DFT results

tetragonal Ag3 S4 V1 (#121) / HSE06 / theoretical band gap: 1.04 eV